Computed values

crystal & symmetry & functional & wavelength of the dip in reflectivity [nm] & reflectance at the dip [%] \\
\hline
tetragonal Sc2ZrGa4 & I4/mmm, no. 139 & r2SCAN meta-GGA & 540 & 43 \\